rhombohedral Sc3GaO6 [R3], (0001) in-plane biaxial strain of +1%; rev-vdW-DF2; hole effective mass (harmonic mean over directions): 1.265 m_e